Relaxed structures from a DFT study of interstitial Be at the perfect basal screw dislocation in GaN (P63mc)

They can include metastable forms and reference structures, such as a clean host or a free molecule. Learned potentials proposed many of the starting structures, and made any amorphous part.

The defect in the dipole's cell (BeGa288N288, charge +2), relaxed in r2SCAN:
577
Lattice="16.6421 -15.5336 1.5917 16.5744 15.5336 -1.592 0 0 12.7345" pbc="T T T"
Ga 10.365 8.08 -0.609
N 12.208 7.454 -0.461
Ga 21.43 8.1 -0.544
N 21.438 10.041 -0.517
Ga 12.205 10.669 -0.485
Ga 12.22 5.503 -0.394
N 17.743 7.447 -0.404
Ga 15.897 8.089 -0.39
N 15.9 10.038 -0.405
Ga 17.736 10.681 -0.408
N 15.914 4.86 -0.28
N 21.436 4.891 -0.348
Ga 17.742 5.5 -0.286
N 17.731 12.628 -0.343
Ga 15.892 13.261 -0.32
N 12.198 2.27 -0.147
Ga 15.883 2.911 -0.08
N 17.726 2.264 -0.014
N 22.888 2.122 0.111
N 26.072 2.264 0.064
Ga 29.786 2.916 0.07
N 15.903 -0.321 0.195
Ga 12.227 0.327 0.206
Ga 17.727 0.31 0.223
N 3.864 2.268 0.19
Ga 15.911 -2.272 0.337
Ga 21.195 3.047 0.274
N 12.238 -2.902 0.393
N 17.746 -2.918 0.388
N 21.392 -0.384 0.397
N 10.416 -0.313 0.383
Ga 24.411 3.057 0.414
Ga 10.405 -2.251 0.52
Ga 21.424 -2.329 0.526
Ga 26.123 5.569 0.481
N 10.407 -5.469 0.608
Ga 23.208 0.25 0.637
Ga 7.611 2.904 0.562
N 7.617 4.852 0.618
Ga 23.301 -4.875 0.714
N 23.28 -2.915 0.734
N 24.282 4.893 0.8
Ga 24.213 8.109 0.794
Ga 6.699 -4.835 0.894
N 6.686 -2.89 0.939
N 27.008 -5.498 0.958
Ga 9.445 5.489 0.981
N 9.433 7.443 0.969
Ga 27.004 -2.277 1.058
N 20.496 7.486 1.079
Ga 13.133 8.089 1.137
N 13.134 10.04 1.113
Ga 20.501 10.683 1.093
N 28.839 -2.91 1.187
Ga 4.85 -2.268 1.153
N 27.005 -0.31 1.164
N 13.15 4.863 1.223
N 14.976 7.454 1.204
Ga 18.645 8.107 1.181
N 18.661 10.048 1.178
Ga 14.973 10.674 1.187
Ga 28.846 0.308 1.346
Ga 6.64 0.354 1.299
N 9.389 2.255 1.264
N 18.662 4.863 1.324
Ga 14.981 5.504 1.296
Ga 20.469 5.571 1.25
N 14.967 12.624 1.259
Ga 18.655 13.265 1.257
N 4.834 -0.322 1.37
N 32.531 -0.323 1.412
Ga 1.149 0.321 1.448
Ga 13.126 2.917 1.435
N 14.96 2.273 1.525
N 28.856 2.263 1.636
Ga 18.547 2.914 1.61
N 15.022 -13.271 1.652
Ga 18.69 -12.619 1.718
N 20.339 2.246 1.743
Ga 27.078 2.947 1.703
N 13.157 -0.314 1.814
N 18.64 -0.34 1.842
Ga 14.979 0.322 1.767
Ga 4.797 2.922 1.824
N 13.2 -10.672 1.886
N 18.704 -10.67 1.886
Ga 15.04 -10.028 1.863
N 14.993 -2.908 1.937
Ga 20.464 0.285 1.945
Ga 20.54 -10.03 1.993
N 15.013 -8.081 1.965
Ga 18.694 -7.453 2.01
Ga 13.184 -7.428 2.008
N 13.167 -5.487 2.049
N 18.684 -5.505 2.024
Ga 15.007 -4.854 1.994
Ga 13.159 -2.26 1.963
Ga 18.664 -2.292 1.98
Ga 9.437 0.33 1.965
N 6.588 2.239 2.019
N 27.033 4.88 2.02
N 20.532 -8.083 2.111
N 9.484 -8.044 2.145
Ga 20.524 -4.886 2.123
N 9.457 -2.889 2.148
N 20.499 -2.94 2.108
Ga 9.473 -4.829 2.213
N 24.237 -0.318 2.25
Ga 6.666 5.482 2.2
Ga 24.236 -7.459 2.328
N 24.238 -5.501 2.32
Ga 24.225 -2.282 2.34
Ga 23.254 5.523 2.446
N 23.273 7.455 2.4
N 7.636 -5.485 2.459
Ga 26.075 -4.866 2.537
Ga 7.634 -2.244 2.522
N 26.063 -2.906 2.617
N 10.391 4.854 2.614
Ga 10.364 8.081 2.574
N 3.919 -2.905 2.744
N 7.678 -0.308 2.744
N 12.207 7.455 2.723
Ga 21.432 8.114 2.65
N 21.438 10.052 2.67
Ga 12.204 10.669 2.698
Ga 29.772 -2.277 2.801
Ga 26.046 0.304 2.756
N 21.451 4.854 2.796
Ga 12.219 5.504 2.789
N 17.735 7.457 2.784
Ga 15.891 8.093 2.796
N 15.897 10.041 2.779
Ga 17.734 10.682 2.78
N 17.731 12.629 2.843
N 29.772 -0.322 2.929
Ga 10.373 2.913 2.855
N 15.899 4.863 2.908
Ga 17.725 5.512 2.909
Ga 15.892 13.261 2.864
N 2.075 -0.321 3.017
Ga 3.9 0.337 3.009
Ga 31.611 0.314 3.017
N 12.197 2.27 3.035
Ga 15.845 2.915 3.123
N 17.66 2.261 3.202
N 26.131 2.275 3.25
N 17.769 -13.268 3.283
Ga 15.949 -12.623 3.263
Ga 21.339 2.904 3.255
Ga 29.793 2.917 3.251
N 15.949 -10.675 3.441
N 15.893 -0.325 3.381
Ga 12.226 0.327 3.389
Ga 17.716 0.308 3.406
N 23.013 2.112 3.357
N 3.864 2.268 3.373
Ga 12.3 -10.007 3.502
Ga 17.786 -10.033 3.482
Ga 15.909 -2.273 3.521
N 21.468 -10.663 3.586
N 12.254 -8.065 3.602
N 17.77 -8.086 3.59
Ga 15.937 -7.443 3.561
N 15.923 -5.497 3.586
Ga 17.762 -4.867 3.609
Ga 12.25 -4.84 3.646
N 12.238 -2.901 3.576
N 17.744 -2.919 3.571
N 21.403 -0.375 3.561
N 10.415 -0.312 3.566
Ga 24.466 3.088 3.58
Ga 21.466 -7.458 3.72
Ga 10.428 -7.397 3.726
N 21.466 -5.507 3.725
Ga 10.405 -2.251 3.703
Ga 21.428 -2.312 3.702
Ga 7.611 2.904 3.747
Ga 26.135 5.585 3.662
N 10.407 -5.465 3.788
Ga 23.222 0.288 3.789
N 7.617 4.851 3.802
N 23.303 -8.099 3.895
Ga 23.302 -4.867 3.895
N 23.284 -2.907 3.914
N 24.304 4.931 3.974
Ga 24.218 8.114 3.974
N 27.008 -5.497 4.141
Ga 6.7 -4.832 4.079
N 6.687 -2.887 4.122
Ga 27.004 -2.275 4.24
Ga 9.445 5.489 4.165
N 9.433 7.442 4.152
Ga 4.85 -2.267 4.337
N 27.008 -0.311 4.346
N 20.502 7.452 4.255
Ga 13.131 8.089 4.322
N 13.133 10.04 4.296
Ga 20.5 10.687 4.279
N 28.84 -2.909 4.371
N 9.39 2.256 4.449
N 13.144 4.864 4.409
Ga 20.493 5.509 4.398
N 14.973 7.456 4.391
Ga 18.657 8.097 4.365
N 18.664 10.042 4.361
Ga 14.972 10.674 4.372
N 14.968 12.624 4.443
Ga 18.654 13.266 4.442
Ga 28.849 0.308 4.53
Ga 6.64 0.353 4.483
N 18.667 4.858 4.5
Ga 14.973 5.507 4.484
N 4.834 -0.321 4.553
N 32.532 -0.323 4.596
Ga 1.15 0.322 4.632
Ga 13.111 2.918 4.626
N 14.935 2.27 4.721
N 15.028 -13.27 4.834
N 20.4 2.243 4.841
N 28.876 2.262 4.823
Ga 18.596 2.904 4.764
Ga 18.69 -12.619 4.901
Ga 27.101 2.95 4.876
Ga 15.042 -10.027 5.046
N 13.151 -0.316 4.999
N 18.645 -0.34 5.02
Ga 14.972 0.321 4.952
Ga 4.796 2.922 5.008
N 13.203 -10.67 5.068
N 18.704 -10.67 5.069
N 15.014 -8.081 5.148
N 14.992 -2.909 5.122
Ga 13.158 -2.26 5.147
Ga 9.437 0.33 5.149
Ga 20.474 0.291 5.105
Ga 20.54 -10.031 5.176
Ga 18.694 -7.453 5.192
Ga 13.186 -7.426 5.191
N 13.167 -5.485 5.232
N 18.685 -5.506 5.206
Ga 15.007 -4.854 5.177
Ga 18.667 -2.291 5.159
N 6.587 2.239 5.203
N 27.044 4.884 5.201
N 20.532 -8.084 5.293
N 9.492 -8.029 5.328
Ga 20.525 -4.885 5.302
N 9.458 -2.887 5.332
N 20.502 -2.94 5.284
Ga 9.475 -4.827 5.397
N 24.234 -0.302 5.438
Ga 6.666 5.482 5.384
Ga 24.236 -7.46 5.51
N 24.239 -5.503 5.5
Ga 24.223 -2.269 5.52
N 7.638 -5.48 5.642
Ga 23.267 5.53 5.611
N 23.276 7.462 5.581
Ga 26.074 -4.864 5.719
Ga 7.634 -2.244 5.706
N 26.06 -2.904 5.799
N 10.39 4.854 5.799
Ga 10.364 8.08 5.757
Ga 21.431 8.104 5.822
N 3.918 -2.902 5.929
N 7.678 -0.307 5.928
Ga 26.045 0.304 5.932
N 12.207 7.454 5.908
N 21.438 10.045 5.851
Ga 12.205 10.668 5.882
Ga 29.774 -2.278 5.984
Ga 10.371 2.913 6.043
N 21.467 4.849 5.972
Ga 12.218 5.504 5.977
N 17.738 7.453 5.966
Ga 15.894 8.091 5.98
N 15.898 10.04 5.963
Ga 17.736 10.678 5.963
N 17.731 12.626 6.027
Ga 15.892 13.26 6.049
N 29.775 -0.323 6.113
N 15.903 4.862 6.089
Ga 17.732 5.506 6.083
N 2.074 -0.32 6.202
Ga 3.9 0.337 6.193
Ga 31.613 0.314 6.201
N 12.194 2.271 6.228
Ga 15.856 2.913 6.296
Ga 15.95 -12.623 6.448
N 17.673 2.26 6.362
N 26.136 2.277 6.413
Ga 21.359 2.893 6.359
Ga 29.798 2.917 6.438
N 17.77 -13.268 6.467
N 15.949 -10.675 6.626
N 15.895 -0.325 6.563
Ga 12.225 0.327 6.575
Ga 17.72 0.308 6.579
N 3.863 2.269 6.557
Ga 12.308 -10.004 6.685
Ga 17.786 -10.033 6.666
Ga 15.937 -7.443 6.744
Ga 15.91 -2.273 6.702
N 21.405 -0.381 6.736
Ga 24.473 3.092 6.709
N 21.467 -10.663 6.77
N 12.258 -8.063 6.786
N 17.77 -8.086 6.774
N 15.923 -5.497 6.77
Ga 17.763 -4.869 6.79
Ga 12.252 -4.838 6.831
N 12.238 -2.9 6.761
N 17.745 -2.921 6.751
N 10.415 -0.312 6.751
N 22.994 2.144 6.847
Ga 26.143 5.588 6.838
Ga 21.465 -7.46 6.902
Ga 10.433 -7.392 6.909
N 21.464 -5.509 6.906
Ga 10.405 -2.251 6.888
Ga 21.429 -2.317 6.878
Ga 7.609 2.904 6.931
N 10.409 -5.461 6.973
Ga 23.219 0.284 6.974
N 7.616 4.852 6.986
N 23.303 -8.098 7.079
Ga 23.301 -4.873 7.073
N 23.283 -2.915 7.091
N 24.316 4.934 7.139
Ga 24.221 8.116 7.153
N 27.008 -5.499 7.322
Ga 6.699 -4.833 7.261
N 6.686 -2.888 7.305
Ga 9.444 5.489 7.349
N 9.432 7.443 7.336
Ga 27.008 -2.278 7.418
N 20.505 7.452 7.434
Ga 4.85 -2.267 7.521
N 27.014 -0.312 7.523
Ga 13.134 8.088 7.506
Ga 18.658 8.092 7.547
N 13.134 10.039 7.48
N 18.665 10.038 7.545
Ga 20.502 10.682 7.46
N 28.842 -2.911 7.553
N 9.387 2.256 7.634
N 13.151 4.863 7.593
Ga 20.497 5.514 7.553
N 14.977 7.453 7.575
Ga 14.973 10.673 7.556
N 14.967 12.623 7.627
Ga 18.655 13.264 7.625
N 4.834 -0.321 7.738
Ga 28.852 0.307 7.711
Ga 6.64 0.353 7.667
N 18.674 4.857 7.68
Ga 14.982 5.503 7.668
N 32.531 -0.323 7.782
Ga 1.149 0.322 7.817
Ga 13.126 2.916 7.812
N 14.959 2.273 7.91
Ga 18.578 2.907 7.928
N 15.032 -13.271 8.021
N 20.363 2.224 7.966
N 28.869 2.261 8.006
Ga 27.095 2.949 8.049
Ga 18.689 -12.619 8.086
Ga 14.978 0.322 8.135
Ga 15.043 -10.027 8.231
N 13.156 -0.314 8.183
N 18.642 -0.347 8.2
Ga 4.796 2.922 8.192
N 13.205 -10.67 8.254
N 18.703 -10.67 8.254
N 15.015 -8.081 8.333
N 14.994 -2.908 8.306
Ga 13.16 -2.259 8.331
Ga 18.664 -2.297 8.34
Ga 9.436 0.33 8.334
Ga 20.466 0.278 8.27
Ga 20.539 -10.03 8.361
Ga 18.693 -7.454 8.376
Ga 13.187 -7.426 8.376
N 13.168 -5.485 8.417
N 18.684 -5.506 8.39
Ga 15.008 -4.854 8.361
N 6.587 2.239 8.387
N 27.038 4.879 8.386
N 20.532 -8.083 8.477
N 9.497 -8.027 8.51
Ga 20.525 -4.89 8.482
N 9.458 -2.887 8.517
N 20.501 -2.943 8.462
Ga 9.476 -4.827 8.582
N 24.26 -0.341 8.603
Ga 6.665 5.483 8.568
Ga 24.235 -7.459 8.694
N 24.238 -5.5 8.685
Ga 24.235 -2.308 8.691
N 7.638 -5.479 8.826
Ga 23.284 5.534 8.774
N 23.281 7.458 8.763
Ga 26.079 -4.872 8.903
Ga 7.634 -2.245 8.89
Ga 10.365 8.078 8.942
N 26.07 -2.913 8.981
N 10.392 4.854 8.982
Ga 21.432 8.099 9.004
N 21.438 10.04 9.034
N 3.919 -2.905 9.112
N 7.678 -0.308 9.112
Ga 26.059 0.284 9.11
N 21.475 4.864 9.143
N 12.208 7.453 9.091
N 15.9 10.038 9.147
Ga 12.205 10.668 9.066
Ga 17.738 10.677 9.145
Ga 29.772 -2.279 9.168
Ga 10.374 2.913 9.225
Ga 12.22 5.503 9.158
N 17.744 7.446 9.152
Ga 15.899 8.088 9.164
N 17.731 12.625 9.21
Ga 15.893 13.26 9.232
N 29.769 -0.323 9.3
N 15.917 4.858 9.276
Ga 17.747 5.499 9.268
N 2.074 -0.322 9.386
Ga 3.9 0.336 9.377
Ga 31.609 0.313 9.387
N 12.197 2.27 9.408
Ga 21.366 2.943 9.36
Ga 15.883 2.91 9.49
Ga 15.948 -12.624 9.635
N 17.723 2.26 9.567
N 26.119 2.26 9.585
Ga 29.786 2.915 9.626
N 17.768 -13.268 9.653
N 15.902 -0.323 9.747
N 3.864 2.268 9.741
N 15.949 -10.675 9.812
Ga 12.226 0.327 9.759
Ga 17.726 0.305 9.76
Ga 12.305 -10.007 9.87
Ga 17.786 -10.033 9.851
Ga 15.937 -7.443 9.929
N 12.239 -2.901 9.944
N 17.747 -2.919 9.937
Ga 15.911 -2.273 9.886
N 21.397 -0.391 9.923
N 10.416 -0.312 9.935
Ga 24.479 3.074 9.872
N 21.467 -10.663 9.954
N 12.256 -8.065 9.97
N 17.77 -8.086 9.958
N 15.924 -5.496 9.954
Ga 17.763 -4.87 9.975
Ga 12.251 -4.839 10.015
N 22.973 2.082 9.97
Ga 26.133 5.575 10.025
Ga 21.465 -7.458 10.087
Ga 10.431 -7.396 10.095
N 21.464 -5.504 10.092
Ga 10.405 -2.251 10.072
Ga 21.421 -2.339 10.06
Ga 23.251 0.147 10.122
Ga 7.61 2.904 10.114
N 10.408 -5.464 10.159
N 7.617 4.852 10.169
N 23.303 -8.097 10.262
Ga 23.302 -4.873 10.261
N 23.285 -2.909 10.278
N 24.291 4.894 10.325
Ga 24.217 8.109 10.342
Ga 6.699 -4.836 10.445
N 27.008 -5.5 10.509
N 6.686 -2.89 10.49
Ga 9.445 5.489 10.533
N 9.432 7.442 10.52
Ga 27.003 -2.282 10.607
N 20.51 7.443 10.619
Ga 20.503 10.682 10.643
N 28.839 -2.911 10.738
Ga 4.85 -2.268 10.704
N 27.001 -0.313 10.716
Ga 13.134 8.088 10.688
Ga 18.662 8.092 10.73
N 13.134 10.039 10.664
N 18.667 10.038 10.729
Ga 14.973 10.672 10.739
N 9.389 2.256 10.816
N 13.152 4.862 10.775
Ga 14.983 5.503 10.848
Ga 20.506 5.505 10.761
N 14.977 7.452 10.756
N 14.967 12.623 10.81
Ga 18.656 13.265 10.808
N 4.834 -0.322 10.921
Ga 28.843 0.305 10.899
Ga 6.64 0.353 10.85
N 18.696 4.837 10.869
N 32.531 -0.324 10.964
Ga 1.149 0.321 11
Ga 13.127 2.917 10.99
N 14.958 2.27 11.084
Ga 18.671 2.891 11.124
N 15.023 -13.271 11.207
N 28.845 2.261 11.193
Ga 18.689 -12.619 11.27
Ga 14.98 0.321 11.318
N 20.578 2.248 11.256
Ga 27.066 2.942 11.257
N 13.2 -10.673 11.441
N 18.704 -10.67 11.437
Ga 15.04 -10.028 11.416
N 13.158 -0.315 11.366
N 18.644 -0.338 11.387
Be 22.288 2.102 11.367
Ga 4.797 2.922 11.375
Ga 20.539 -10.03 11.544
N 15.013 -8.082 11.517
Ga 15.008 -4.854 11.545
N 14.995 -2.907 11.489
Ga 13.16 -2.26 11.515
Ga 18.662 -2.301 11.528
Ga 20.465 0.226 11.492
Ga 9.436 0.33 11.517
Ga 18.693 -7.453 11.561
Ga 13.185 -7.427 11.561
N 13.168 -5.486 11.601
N 18.685 -5.504 11.575
N 6.588 2.239 11.57
N 27.026 4.872 11.574
N 20.532 -8.083 11.661
N 9.489 -8.04 11.695
Ga 20.525 -4.888 11.672
N 9.457 -2.889 11.7
N 20.502 -2.937 11.655
Ga 9.474 -4.83 11.766
N 24.222 -0.327 11.82
Ga 6.666 5.483 11.752
Ga 24.235 -7.46 11.878
N 24.237 -5.501 11.87
Ga 24.224 -2.296 11.898
N 23.277 7.443 11.95
N 7.637 -5.485 12.011
Ga 23.26 5.516 11.993
Ga 26.076 -4.87 12.089
Ga 7.634 -2.245 12.073
N 26.063 -2.909 12.169
N 10.392 4.855 12.165
N 3.919 -2.906 12.295
N 7.678 -0.308 12.295
Ga 26.036 0.284 12.308
Ga 29.772 -2.278 12.352
Ga 10.374 2.913 12.406
N 29.77 -0.323 12.481
N 2.075 -0.322 12.568
Ga 3.9 0.336 12.56
Ga 31.609 0.313 12.569
N 17.768 -13.268 12.836
Ga 15.948 -12.623 12.817
N 15.949 -10.675 12.994
Ga 17.785 -10.032 13.034
N 21.468 -10.662 13.137
Ga 12.298 -10.01 13.054
N 17.77 -8.086 13.142
Ga 15.937 -7.443 13.113
N 15.924 -5.496 13.138
N 12.251 -8.068 13.154
Ga 17.763 -4.869 13.16
Ga 12.249 -4.841 13.198
Ga 21.464 -7.459 13.272
Ga 10.426 -7.401 13.28
N 21.463 -5.506 13.277
N 23.303 -8.097 13.447
